Computed values

Task: estimate the rev-vdW-DF2 result for CHCHCHC(C)C on the Ni/Si-terminated (111) surface of NiSi (remark: this method missed its lab check).
Answer: formation energy relative to CH4(g) and H2(g) 8.31 eV

Q: What does RPBE-D3//r2SCAN+rVV10 give for H2O on Si(100)-(2×1) with each dimer atom capped by a single Br (coverage 0.85 per nm², intact) (remark: not checked against measurements)?
A: The binding energy to the surface (negative if bound) is -0.13 eV.